DFT results

r²SCAN run on BeHgSi2As4 (space group I-4) (remark: doubtful) finished: mean electron effective mass = 0.28 electron masses
r²SCAN run on Pt2Co8WMo (space group Pmn21), 2:2 superlattice (remark: doubtful) finished: density = 12.93 g/cm³, mean distance to the nearest neighbour = 2.469 Å, lattice constant a = 4.691 Å, lattice constant b = 9.407 Å, lattice constant c = 6.645 Å, mean distance from Mo to its 16 nearest neighbours = 2.788 Å
PBEsol run on Ag2AuNi (space group R3m) finished: volume = 15.2 Å³ per atom
PET-OMat-S (machine-learned potential) run on HfGeN2O (space group I4mm) finished: volume = 15.5 Å³ per atom
HISS run on Cd2Nb4TiZr (space group P-4m2), 1:1 superlattice finished: density of states within about 0.4 eV of the Fermi level = 0.821 states/eV per atom
PET-MAD-S 1.6 (machine-learned potential) run on Sc2LaSi (space group Cmcm) finished: volume = 25.3 Å³ per atom
BLYP run on GaIr2Mo (space group P4/mmm) finished: density of states within about 0.4 eV of the Fermi level = 0.455 states/eV per atom
EAM (force field) run on Ni6PtPd (space group P-6m2), 1:1 superlattice finished: volume = 11.7 Å³ per atom
MGGAC run on TiSeS (space group R3m), 2 + 2 superlattice finished: density of states within about 0.4 eV of the Fermi level = 0.264 states/eV per atom
rMGGAC run on Ga2HgAgO4 (space group P-6m2) finished: density of states within about 0.4 eV of the Fermi level = 0.255 states/eV per atom
r²SCAN run on Cd2Au2ScY (space group P4mm), 4:4 superlattice finished: density = 9.932 g/cm³, mean distance to the nearest neighbour = 2.986 Å, lattice constant a = 3.622 Å, lattice constant c = 38.38 Å, mean distance from Sc to its 10 nearest neighbours = 2.985 Å, mean distance from Y to its 10 nearest neighbours = 3.158 Å
r²SCAN run on Cd2HgMgSe4 (space group P2221), 2:2 superlattice finished: hole mass (harmonic mean over directions) = 0.277 m_e
PET-OMat-S (machine-learned potential) run on Al2CuLiS4 (space group I-4) finished: shear modulus (Hill average) = 29.26 GPa, Young's modulus (Hill average) = 76.03 GPa, elastic constant C11 = 87.52 GPa, elastic constant C12 = 47.81 GPa, elastic constant C13 = 52.08 GPa, elastic constant C33 = 89.10 GPa
PET-OMat-S (machine-learned potential) run on Cu4RhTi (space group F-43m) finished: formation energy = -0.16 eV per atom
HSE06 run on Mn8Co2PtFe (space group Pm) (remark: doubtful: it includes the strain energy of another functional's geometry) finished: formation energy = 0.66 eV per atom
EAM (force field) run on CuTiAu4 (space group C2/m), 2:2 superlattice (remark: doubtful: it relaxed to a cell whose proportions differ from the given one's by over 8%) finished: shear modulus (Hill average) = 30.67 GPa, Young's modulus (Hill average) = 85.96 GPa, Poisson's ratio (Hill average) = 0.402, longitudinal speed of sound in a polycrystal = 3.514 km/s, transverse speed of sound in a polycrystal = 1.425 km/s, elastic Debye temperature = 188.8 K
SevenNet-l3i5 (machine-learned potential) run on GaInPt2Si2 (space group P21/m), 2:2 superlattice finished: volume = 18.2 Å³ per atom
WC run on Sc2Ti2GaGe (space group P4mm), 1 + 1 superlattice finished: net magnetic moment = 0.00 μB per atom
PBEsol run on AgYMgLi (space group I-4m2), 3:3 superlattice finished: volume = 21.1 Å³ per atom
SevenNet-l3i5 (machine-learned potential) run on ZnMgC (space group R-3m), 2:2 superlattice finished: bulk modulus = 122 GPa
TPSS run on Hf4Au2AlIn (space group P4/mmm), 1 + 1 superlattice (remark: doubtful: it includes the strain energy of another functional's geometry) finished: formation energy = -0.36 eV per atom
LDA run on Ga2SSe2 (space group I41md) (remark: doubtful: it includes the strain energy of another functional's geometry) finished: formation energy = -0.55 eV per atom
MACE-MPA-0 (machine-learned potential) run on Ga2TiCd (space group P4/mmm) finished: volume = 16.9 Å³ per atom
r²SCAN run on ZnNi2IrSc4 (space group R-3m) finished: density of states within about 0.4 eV of the Fermi level = 0.596 states/eV per atom